First-principles data

crystal & space group & case & theory & remark & surface energy σ [J m⁻²] & experiment \\
\hline
tetragonal WSi2 & I4/mmm & (110) surface, 11.3 Å film & PBE & doubtful: it includes the strain energy of another functional's geometry & 2.27 & - \\
BaCd$_{2}$Sb$_{2}$ (10-11) & P-3m1 & 7.3 Å thick & PET-OMat-S (machine-learned potential) & - & 0.22 & - \\
Si$_{2}$CGe (100) & P-4m2 & 5.2 Å thick & PBE+D3(BJ) & doubtful: it includes the strain energy of another functional's geometry & 1.38 & - \\
Pt2Mo-type VNi$_{2}$ (001) & - & 11.3 Å thick & LDA & - & 3.41 & - \\
VIr$_{3}$ (100) & I4/mmm & 3.8 Å thick & optB88-vdW & doubtful: it includes the strain energy of another functional's geometry & 3.49 & - \\
Cu2NI & C2 & (100) surface, 7.0 Å film & RPBE & - & 0.15 & - \\
LiAlO$_{2}$ (001) & P4$_{1}$2$_{1}$2 & 9.4 Å thick & MACE-MPA-0 (machine-learned potential) & - & 1.54 & - \\
Ag$_{2}$Na$_{2}$OTe (100) & Cmm2 & 12.2 Å thick & PBE & - & 0.21 & - \\
AgAl$_{4}$ (100) & C2/m & 4.1 Å thick & PBEsol & - & 1.05 & - \\
Sr$_{2}$CuO$_{3}$ (001) & Immm & 12.5 Å thick & PBEsol+D3(BJ) & doubtful: it includes the strain energy of another functional's geometry & 1.05 & - \\
ZrTa (010) & Cmmm & 14.3 Å thick & PBEsol & - & 1.77 & - \\
ZrTiO4 & I-4m2 & (100) surface, 7.8 Å film & LDA+U & doubtful: it includes the strain energy of another functional's geometry & 1.03 & - \\
MoAs$_{2}$ (100) & I4/mmm & 8.4 Å thick & MACE-MPA-0 (machine-learned potential) & - & 0.75 & - \\
BaTl2 & P63/mmc & (10-10) surface, 9.1 Å film & PET-OMat-S (machine-learned potential) & - & 0.60 & - \\
InAl$_{2}$P$_{3}$ (11-20) & P3m1 & 6.0 Å thick & PET-OMAD-S+D3(BJ) (machine-learned potential) & - & 1.18 & - \\
In$_{6}$PN$_{5}$ (10-10) & P31m & 5.5 Å thick & MACE-MPA-0 (machine-learned potential) & - & 1.18 & - \\
SiWO4 & Cmmm & (100) surface, 6.4 Å film & PET-OMAD-S (machine-learned potential) & - & 1.47 & - \\
tetragonal SrTiO$_{3}$ (100) & - & 8.2 Å thick & PBE & doubtful: it includes the strain energy of another functional's geometry & 1.03 & - \\
B20 MnSi (001) & - & 6.7 Å thick & PET-OMat-S (machine-learned potential) & - & 2.05 & - \\
B2 NiAl (110) & - & 6.1 Å thick & PBE & - & 1.58 & - \\
Ge2N2O & Cmc21 & (010) surface, 5.8 Å film & PET-OMAD-S (machine-learned potential) & - & 1.56 & - \\
ordered NiGe$_{0.5}$Si$_{0.5}$ (100) & P2$_{1}$ & 4.6 Å thick & PBE & doubtful: it includes the strain energy of another functional's geometry & 0.74 & - \\
MnP-type NiSi & Pnma & (001) surface, 5.5 Å film & PET-OMat-S (machine-learned potential) & - & 1.79 & - \\
Ti$_{3}$TaNi$_{2}$Al$_{6}$ (100) & P2/m & 13.5 Å thick & PBE & doubtful: it includes the strain energy of another functional's geometry & 1.60 & - \\
β-brass (CuZn) & Pm-3m & (110) surface, 6.2 Å film & PBE & doubtful: it includes the strain energy of another functional's geometry & 1.46 & - \\
GaAlAsSb (11-20) & R3m & 4.1 Å thick & MACE-MPA-0 (machine-learned potential) & - & 0.46 & - \\
ThSi2-type BaGe$_{2}$ (110) & - & 8.3 Å thick & PBEsol & - & 0.62 & - \\
hcp Pd (10-10) & P6$_{3}$/mmc & 11.8 Å thick & LDA & doubtful: it includes the strain energy of another functional's geometry & 1.88 & Pd (fcc, Fm-3m): mean surface energy 2.1 J/m² \\
TiNbGe2Si2 & C2 & (100) surface, 6.4 Å film & MACE-MPA-0 (machine-learned potential) & - & 1.70 & - \\
CSi3 & R3m & (11-20) surface, 4.9 Å film & Tersoff (force field) & - & 1.07 & - \\
ordered Sc$_{0.5}$Al$_{0.5}$N (110) & P4/mmm & 8.7 Å thick & PET-MAD-S 1.6 (machine-learned potential) & - & 1.23 & - \\
AgAl$_{3}$ (010) & R-3m & 5.8 Å thick & EAM (force field) & - & 1.07 & - \\